crystal & symmetry & method & bulk modulus [GPa] & measured \\
\hline
Mg$_2$Si & Fm-3m, no. 225 & GGA-PBEsol & 56 & bulk modulus 57 GPa \\